Relaxed structures from a DFT study of Bi on As's site at the As core of the Frank partial of vacancy type in GaAs (F-43m)

They can include metastable forms and reference structures, such as a clean host or a free molecule. Learned potentials proposed many of the starting structures, and made any amorphous part.

The defect in the dipole's cell (As307BiGa308, charge -2), relaxed in r2SCAN:
616
Lattice="21.3215 -21.2769 -1.8854 20.0624 21.2769 1.9412 0 0 16.0337" pbc="T T T"
As 23.969 -11.877 0.049
Ga 26.288 -11.042 0.027
As 26.291 -8.583 0.033
Ga 28.539 -7.618 0.006
As 33.068 -7.463 0.03
Ga 7.857 -6.635 0.043
Ga 35.27 -6.269 0.049
As 28.514 -5.208 0.022
Ga 24.011 -4.543 0.042
As 7.912 -4.186 0.03
Ga 30.557 -3.884 0.034
As 35.276 -3.741 0.048
Ga 3.35 -2.955 0.023
As 24.11 -2.108 0.039
Ga 29.547 -1.7 0.035
Ga 26.37 -1.223 0.021
As 3.469 -0.47 0.022
As 37.7 -0.359 0.046
As 19.099 -18.346 0.09
Ga 21.488 -17.585 0.091
As 21.581 -15.12 0.071
Ga 23.942 -14.342 0.056
Ga 16.946 -14.099 0.077
As 17.002 -11.635 0.072
Ga 19.347 -10.947 0.066
Ga 12.436 -10.4 0.071
As 19.381 -8.498 0.065
As 12.452 -7.957 0.083
Ga 21.701 -7.753 0.054
Ga 14.814 -7.38 0.062
As 21.712 -5.308 0.055
As 14.848 -4.952 0.058
Ga 17.19 -4.326 0.068
Ga 10.292 -3.643 0.104
Ga 37.633 -2.856 0.053
As 17.261 -1.909 0.076
Ga 19.567 -1.173 0.058
Ga 12.78 -0.619 0.198
Ga 15.022 2.142 0.219
As 12.691 1.779 0.835
Bi 10.338 -1.16 1.091
Ga 9.471 7.556 1.784
As 7.347 6.193 1.939
As 14.092 7.645 1.917
As 9.531 10.019 1.874
As 16.305 11.022 1.947
Ga 11.682 11.323 1.909
Ga 27.455 -14.287 2.035
As 27.469 -11.784 2.041
Ga 29.686 -10.629 2.014
As 29.76 -8.164 2.03
Ga 25.151 -7.766 2.04
Ga 31.891 -6.792 2.038
As 25.154 -5.315 2.042
Ga 27.412 -4.386 2.026
As 31.888 -4.28 2.039
As 4.485 -3.842 2.03
Ga 6.869 -3.143 2.011
Ga 34.051 -2.939 2.045
As 27.735 -1.955 2.029
Ga 23.001 -1.248 2.047
As 6.963 -0.62 2.014
As 34.059 -0.309 2.039
Ga 38.943 0.449 2.047
Ga 31.873 0.995 2.029
As 22.997 1.18 2.045
Ga 25.301 1.956 2.032
As 4.94 2.816 2.01
As 32.155 3.478 2.021
Ga 7.359 3.615 2.008
Ga 34.54 4.031 2.024
As 25.305 4.363 2.022
As 18.55 4.527 2.038
Ga 27.648 4.933 2.02
Ga 20.832 5.306 2.025
As 34.652 6.516 2.013
As 27.727 7.365 2.004
As 20.848 7.744 1.989
Ga 30.105 7.873 2.008
Ga 23.16 8.482 1.995
Ga 16.334 8.579 1.957
As 30.127 10.326 2
As 23.184 10.922 1.98
Ga 25.523 11.606 1.99
Ga 18.61 11.864 1.961
As 25.554 14.046 1.982
As 18.633 14.32 1.952
Ga 20.974 15.105 1.963
As 21.037 17.563 1.954
As 22.665 -18.41 2.104
Ga 17.933 -17.492 2.093
As 25.111 -15.146 2.069
As 18.061 -15.013 2.081
Ga 20.424 -14.279 2.077
As 20.48 -11.815 2.069
As 13.55 -11.339 2.072
Ga 22.816 -11.046 2.056
Ga 15.901 -10.712 2.077
As 22.843 -8.587 2.055
As 15.926 -8.264 2.078
As 8.975 -7.571 2.052
Ga 18.271 -7.62 2.072
Ga 11.357 -7.054 2.111
As 18.3 -5.184 2.075
As 11.381 -4.63 2.114
Ga 20.611 -4.452 2.062
Ga 13.757 -4.126 2.085
As 20.697 -2.015 2.061
As 13.873 -1.733 2.115
Ga 16.199 -1.098 2.123
Ga 4.687 0.313 2.054
As 16.293 1.305 2.103
Ga 18.541 2.096 2.068
Ga 14.001 5.245 2.108
As 11.577 4.729 2.505
As 12.769 1.493 3.352
As 10.85 6.864 3.656
Ga 12.892 8.265 3.898
As 12.889 10.702 3.919
Ga 15.126 11.764 3.949
As 15.144 14.243 3.941
As 17.495 17.595 3.946
As 19.956 20.875 3.943
Ga 26.273 -11.038 4.046
As 26.281 -8.578 4.048
Ga 28.514 -7.584 4.027
As 33.073 -7.477 4.04
Ga 7.866 -6.625 4.046
As 28.499 -5.185 4.038
As 7.904 -4.155 4.033
Ga 30.555 -3.881 4.041
As 35.274 -3.742 4.048
Ga 3.338 -2.965 4.026
Ga 29.545 -1.698 4.018
Ga 26.374 -1.228 4.045
As 3.42 -0.48 4.033
Ga 1.112 0.393 4.016
As 30.535 0.5 4.039
Ga 35.352 0.512 4.034
As 26.404 1.153 4.046
Ga 15.049 2.101 4.025
As 8.551 2.593 4.014
As 35.612 3.044 4.032
Ga 3.741 3.651 3.993
As 28.738 4.12 4.043
As 21.922 4.455 4.037
Ga 31.124 4.484 4.038
Ga 24.225 5.196 4.043
Ga 17.434 5.342 4.039
As 31.212 6.94 4.018
Ga 33.578 7.483 4.02
As 24.273 7.624 4
As 17.439 7.776 3.981
Ga 26.612 8.28 3.988
Ga 19.733 8.584 3.994
As 26.641 10.709 3.987
As 19.745 11.031 3.973
Ga 29.015 11.257 4.002
Ga 22.071 11.796 3.982
As 22.111 14.249 3.972
Ga 24.464 14.969 3.983
Ga 17.461 15.125 3.954
Ga 19.865 18.397 3.953
As 19.096 -18.346 4.103
Ga 21.486 -17.585 4.107
As 21.576 -15.12 4.086
Ga 23.934 -14.342 4.075
Ga 16.945 -14.107 4.084
As 23.959 -11.876 4.065
As 17.004 -11.643 4.078
Ga 19.349 -10.95 4.075
Ga 12.452 -10.424 4.084
As 19.384 -8.501 4.074
As 12.477 -7.991 4.093
Ga 21.705 -7.756 4.062
Ga 14.828 -7.376 4.1
Ga 35.271 -6.271 4.055
As 21.718 -5.31 4.063
As 14.861 -4.944 4.113
Ga 24.017 -4.544 4.05
Ga 17.206 -4.334 4.094
Ga 10.288 -3.668 4.13
Ga 37.63 -2.854 4.06
As 24.113 -2.11 4.054
As 17.313 -1.918 4.117
Ga 19.605 -1.168 4.081
Ga 12.725 -0.802 4.085
As 37.696 -0.357 4.05
Ga 8.197 0.078 4.06
As 19.582 1.264 4.098
Ga 21.873 2.021 4.054
As 15.177 4.497 4.074
Ga 11.035 3.069 4.217
As 10.345 -1.239 4.693
Ga 28.617 1.83 4.8
Ga 9.561 7.314 5.779
As 9.597 9.869 5.83
As 7.348 6.136 5.891
As 13.994 7.517 5.932
Ga 11.682 11.3 5.922
Ga 27.498 -14.32 6.039
As 27.487 -11.808 6.032
Ga 29.715 -10.674 5.954
As 29.773 -8.193 6.003
Ga 31.89 -6.79 6.036
Ga 27.412 -4.378 6.047
As 31.889 -4.275 6.045
As 4.473 -3.848 6.033
Ga 6.852 -3.166 6.045
As 27.753 -1.949 6.047
As 34.122 -0.339 6.049
Ga 4.662 0.322 6.024
Ga 31.934 0.874 6.04
Ga 25.23 1.916 6.042
As 4.949 2.811 5.991
As 32.152 3.414 6.031
Ga 7.386 3.575 5.999
Ga 34.526 4.021 6.035
As 25.347 4.344 6.029
Ga 27.674 5.065 6.026
Ga 20.809 5.291 6.041
As 34.65 6.506 6.028
As 27.711 7.46 6.013
As 20.858 7.734 5.996
Ga 30.107 7.887 6.017
Ga 16.246 8.508 5.975
Ga 23.169 8.484 6.002
As 30.137 10.335 6.009
As 23.189 10.924 5.988
As 16.279 10.973 5.959
Ga 25.534 11.591 5.996
Ga 18.586 11.838 5.973
As 25.565 14.041 5.987
As 18.619 14.301 5.962
Ga 20.961 15.092 5.971
As 21.027 17.553 5.962
As 22.686 -18.41 6.11
Ga 17.93 -17.49 6.104
As 25.136 -15.153 6.07
As 18.057 -15.011 6.093
Ga 20.418 -14.277 6.089
As 20.476 -11.813 6.082
As 13.549 -11.339 6.097
Ga 22.811 -11.042 6.07
Ga 15.905 -10.733 6.087
As 22.841 -8.583 6.068
As 15.938 -8.293 6.09
Ga 25.148 -7.759 6.053
As 8.977 -7.566 6.056
Ga 18.278 -7.633 6.086
Ga 11.366 -7.083 6.09
As 25.154 -5.309 6.057
As 18.308 -5.201 6.092
As 11.408 -4.658 6.081
Ga 20.616 -4.464 6.074
Ga 13.743 -4.006 6.104
Ga 34.067 -2.955 6.053
As 20.697 -2.03 6.087
As 13.839 -1.56 6.135
Ga 22.996 -1.26 6.066
Ga 16.194 -1.042 6.097
As 6.928 -0.64 6.054
Ga 38.931 0.45 6.065
As 22.956 1.168 6.055
As 16.062 1.364 6.136
Ga 18.392 2.104 6.081
As 18.511 4.532 6.066
Ga 13.895 5.065 6.056
As 12.106 3.428 6.354
As 10.383 -1.197 7.312
Ga 28.618 1.832 7.273
As 10.707 6.843 7.835
Ga 8.335 0.162 7.95
Ga 12.825 8.186 7.929
As 12.872 10.652 7.931
As 15.135 14.235 7.95
Ga 26.288 -11.041 8.04
As 26.291 -8.582 8.048
Ga 28.539 -7.617 8.022
As 33.067 -7.464 8.047
As 28.514 -5.208 8.039
As 7.922 -4.164 8.04
Ga 10.294 -3.605 7.991
Ga 3.351 -2.959 8.039
Ga 26.376 -1.223 8.045
As 3.469 -0.474 8.046
Ga 1.144 0.393 8.026
As 30.534 0.499 8.038
As 26.407 1.157 8.037
As 8.584 2.802 8.033
As 35.611 3.042 8.042
Ga 3.774 3.643 8.001
As 28.737 4.125 8.014
As 21.926 4.45 8.039
Ga 31.125 4.484 8.02
Ga 24.228 5.195 8.015
As 31.213 6.94 8.02
Ga 33.577 7.483 8.034
As 24.272 7.624 8.012
As 17.447 7.775 7.977
Ga 26.611 8.28 8.033
Ga 19.739 8.582 7.989
As 26.642 10.711 8.012
As 19.748 11.03 7.978
Ga 29.016 11.258 8.008
Ga 15.105 11.747 7.954
Ga 22.073 11.795 7.988
As 22.111 14.248 7.978
Ga 24.464 14.963 7.984
Ga 17.455 15.121 7.962
As 17.491 17.593 7.954
Ga 19.863 18.397 7.964
As 19.948 20.875 7.966
As 19.102 -18.346 8.108
Ga 21.493 -17.586 8.109
As 21.583 -15.121 8.089
Ga 23.943 -14.345 8.074
Ga 16.946 -14.101 8.099
As 23.97 -11.879 8.066
As 17.004 -11.637 8.097
Ga 19.349 -10.95 8.089
Ga 12.435 -10.401 8.1
As 19.385 -8.501 8.092
As 12.453 -7.953 8.115
Ga 21.704 -7.755 8.076
Ga 14.818 -7.385 8.081
Ga 7.874 -6.627 8.058
Ga 35.269 -6.269 8.066
As 21.716 -5.31 8.081
As 14.851 -4.957 8.082
Ga 24.014 -4.544 8.064
Ga 17.193 -4.329 8.089
Ga 30.558 -3.885 8.051
As 35.274 -3.741 8.066
Ga 37.631 -2.856 8.072
As 24.118 -2.11 8.067
As 17.256 -1.911 8.11
Ga 29.548 -1.701 8.052
Ga 19.565 -1.175 8.088
Ga 12.678 -0.609 8.118
As 37.694 -0.359 8.073
Ga 35.35 0.511 8.066
As 19.575 1.257 8.055
Ga 21.868 2.016 8.057
Ga 10.729 4.317 8.149
As 15.109 4.515 8.106
Ga 17.383 5.343 8.074
Ga 14.952 2.109 8.233
As 12.603 1.733 8.895
Ga 9.473 7.556 9.793
As 7.359 6.18 9.946
As 14.091 7.648 9.935
As 9.531 10.019 9.888
Ga 11.682 11.322 9.925
Ga 27.46 -14.287 10.04
Ga 29.686 -10.628 10.027
As 29.76 -8.163 10.046
Ga 27.415 -4.388 10.045
As 4.498 -3.835 10.042
Ga 6.889 -3.157 10.039
As 7.109 -0.646 9.996
Ga 4.788 0.309 10.018
Ga 31.872 0.995 10.048
Ga 25.301 1.956 10.05
As 4.969 2.814 10.021
As 32.154 3.477 10.04
Ga 7.393 3.594 10.033
Ga 34.54 4.029 10.046
As 25.305 4.363 10.039
Ga 27.648 4.933 10.037
Ga 20.825 5.303 10.04
As 34.653 6.513 10.04
As 27.727 7.365 10.022
As 20.847 7.743 10.007
Ga 30.105 7.872 10.024
Ga 23.16 8.484 10.012
Ga 16.334 8.577 9.975
As 30.127 10.327 10.017
As 23.189 10.927 9.997
As 16.305 11.02 9.963
Ga 25.53 11.614 10.005
Ga 18.61 11.863 9.978
As 25.567 14.058 9.993
As 18.634 14.319 9.969
Ga 20.975 15.103 9.98
As 21.038 17.562 9.969
As 22.679 -18.412 10.117
Ga 17.936 -17.494 10.111
As 25.119 -15.154 10.081
As 18.063 -15.015 10.1
Ga 20.426 -14.281 10.095
As 20.483 -11.818 10.088
As 27.471 -11.785 10.051
As 13.546 -11.327 10.1
Ga 22.818 -11.048 10.074
Ga 15.899 -10.707 10.098
As 22.846 -8.59 10.074
As 15.921 -8.258 10.103
Ga 25.154 -7.768 10.057
As 8.965 -7.559 10.072
Ga 18.267 -7.617 10.093
Ga 11.319 -6.954 10.085
Ga 31.892 -6.792 10.055
As 25.158 -5.317 10.062
As 18.292 -5.181 10.1
As 11.323 -4.493 10.086
Ga 20.605 -4.452 10.083
As 31.888 -4.281 10.056
Ga 13.724 -4.106 10.082
Ga 34.05 -2.94 10.063
As 20.688 -2.015 10.089
As 27.74 -1.956 10.051
As 13.728 -1.714 10.079
Ga 22.995 -1.249 10.07
Ga 16.088 -1.083 10.102
As 34.056 -0.309 10.059
Ga 38.949 0.45 10.069
As 22.996 1.179 10.062
As 16.26 1.312 10.109
Ga 18.521 2.091 10.078
As 18.54 4.522 10.056
Ga 13.991 5.251 10.135
As 11.571 4.735 10.542
As 12.749 1.487 11.396
As 10.849 6.874 11.672
Ga 12.895 8.269 11.918
As 12.89 10.704 11.937
Ga 28.516 -7.586 12.044
Ga 3.363 -2.958 12.047
Ga 29.547 -1.699 12.036
As 3.508 -0.475 12.025
Ga 8.362 0.047 12.036
Ga 1.17 0.389 12.016
Ga 15.034 2.102 12.044
As 8.554 2.595 12.043
Ga 3.756 3.639 12.011
As 31.212 6.943 12.036
Ga 33.575 7.49 12.043
As 24.275 7.627 12.017
As 17.439 7.777 11.999
Ga 26.614 8.285 12.004
Ga 19.734 8.585 12.012
As 26.644 10.717 12.004
As 19.748 11.034 11.99
Ga 29.019 11.265 12.017
Ga 15.128 11.766 11.965
Ga 22.075 11.8 11.999
As 15.146 14.245 11.957
As 22.119 14.254 11.987
Ga 24.476 14.974 12
Ga 17.464 15.127 11.971
As 17.5 17.596 11.963
Ga 19.873 18.397 11.973
As 19.965 20.875 11.967
As 19.102 -18.347 12.118
Ga 21.493 -17.589 12.121
As 21.581 -15.123 12.101
Ga 23.939 -14.346 12.087
Ga 16.946 -14.105 12.101
As 23.962 -11.879 12.08
As 17.003 -11.64 12.095
Ga 26.276 -11.041 12.06
Ga 19.349 -10.95 12.091
Ga 12.436 -10.366 12.089
As 26.284 -8.581 12.064
As 19.383 -8.5 12.091
As 12.44 -7.913 12.088
Ga 21.705 -7.756 12.079
As 33.073 -7.475 12.057
Ga 14.804 -7.346 12.111
Ga 7.867 -6.611 12.074
Ga 35.272 -6.27 12.072
As 21.716 -5.311 12.081
As 28.503 -5.187 12.056
As 14.819 -4.912 12.129
Ga 24.016 -4.546 12.067
Ga 17.171 -4.317 12.103
As 7.909 -4.149 12.062
Ga 30.557 -3.881 12.059
As 35.276 -3.741 12.064
Ga 10.261 -3.511 12.14
Ga 37.634 -2.855 12.077
As 24.113 -2.112 12.071
As 17.23 -1.898 12.108
Ga 19.545 -1.168 12.083
Ga 26.374 -1.228 12.062
Ga 12.56 -0.822 12.068
As 37.699 -0.358 12.067
As 30.533 0.5 12.057
Ga 35.353 0.511 12.053
As 26.403 1.152 12.063
As 19.569 1.264 12.106
Ga 21.864 2.018 12.065
As 35.615 3.042 12.051
As 28.738 4.122 12.061
As 15.172 4.499 12.095
As 21.921 4.454 12.05
Ga 31.124 4.486 12.056
Ga 24.224 5.197 12.058
Ga 17.43 5.341 12.059
Ga 11.027 3.076 12.255
As 10.316 -1.203 12.834
Ga 28.615 1.832 12.817
Ga 9.556 7.323 13.795
As 9.597 9.874 13.846
As 7.343 6.154 13.902
Ga 11.683 11.303 13.939
Ga 29.716 -10.673 13.972
As 29.774 -8.193 14.021
As 4.955 2.809 14.013
As 32.152 3.415 14.047
Ga 7.376 3.602 14.008
As 25.347 4.346 14.044
Ga 27.674 5.069 14.042
As 34.651 6.508 14.044
As 13.996 7.52 13.952
As 27.713 7.465 14.029
As 20.862 7.737 14.012
Ga 30.109 7.896 14.033
Ga 16.249 8.514 13.993
Ga 23.171 8.488 14.019
As 30.134 10.346 14.026
As 23.192 10.928 14.005
As 16.282 10.978 13.975
Ga 25.536 11.599 14.015
Ga 18.59 11.844 13.989
As 25.568 14.048 14.008
As 18.626 14.306 13.978
Ga 20.971 15.099 13.988
As 21.044 17.56 13.977
As 22.683 -18.411 14.128
Ga 17.932 -17.491 14.118
As 25.134 -15.152 14.087
As 18.059 -15.011 14.108
Ga 20.421 -14.278 14.102
Ga 27.494 -14.314 14.056
As 20.478 -11.814 14.096
As 27.487 -11.805 14.051
As 13.541 -11.319 14.094
Ga 22.813 -11.044 14.084
Ga 15.899 -10.722 14.098
As 22.842 -8.585 14.083
As 15.925 -8.28 14.096
Ga 25.15 -7.762 14.069
As 8.978 -7.558 14.079
Ga 18.267 -7.624 14.095
Ga 11.354 -7.005 14.116
Ga 31.891 -6.79 14.054
As 25.155 -5.311 14.072
As 18.293 -5.191 14.095
As 11.359 -4.575 14.112
Ga 20.603 -4.46 14.083
Ga 27.412 -4.379 14.064
As 31.89 -4.275 14.063
Ga 13.703 -3.972 14.139
As 4.494 -3.833 14.058
Ga 6.88 -3.138 14.075
Ga 34.068 -2.955 14.07
As 20.674 -2.026 14.081
As 27.752 -1.95 14.063
As 13.759 -1.529 14.137
Ga 22.98 -1.258 14.07
Ga 16.125 -1.043 14.122
As 7.014 -0.619 14.054
As 34.121 -0.34 14.065
Ga 4.732 0.308 14.051
Ga 38.949 0.449 14.071
Ga 31.933 0.875 14.056
As 22.951 1.169 14.067
As 16.068 1.366 14.146
Ga 25.227 1.917 14.056
Ga 18.392 2.104 14.093
Ga 34.526 4.022 14.052
As 18.518 4.534 14.08
Ga 13.904 5.069 14.086
Ga 20.813 5.293 14.055
As 12.108 3.439 14.391
Ga 28.616 1.833 15.29
As 10.699 6.852 15.853
Ga 12.824 8.187 15.948
As 12.872 10.653 15.949
Ga 8.307 0.223 16.036
Ga 1.147 0.39 16.033
Ga 3.768 3.645 16.015
As 28.737 4.127 16.029
Ga 31.125 4.487 16.035
Ga 24.23 5.197 16.031
As 31.212 6.943 16.035
Ga 33.574 7.497 16.04
As 24.274 7.626 16.029
As 17.461 7.797 15.993
Ga 26.613 8.285 16.05
Ga 19.751 8.596 16.005
As 26.643 10.715 16.03
As 19.755 11.041 15.994
Ga 29.017 11.269 16.028
Ga 15.106 11.749 15.971
Ga 22.079 11.804 16.005
As 15.138 14.237 15.966
As 22.118 14.257 15.995
Ga 24.471 14.977 16.006
Ga 17.458 15.123 15.978
As 17.497 17.595 15.97
Ga 19.872 18.398 15.977
As 19.973 20.876 15.963
As 30.532 0.501 16.055
Ga 35.355 0.511 16.077
As 26.404 1.157 16.051
As 19.578 1.259 16.069
Ga 21.87 2.018 16.072
As 8.552 2.859 16.05
As 35.613 3.042 16.056
As 15.151 4.543 16.121
As 21.93 4.453 16.055
Ga 17.412 5.371 16.088
Ga 10.702 4.333 16.159
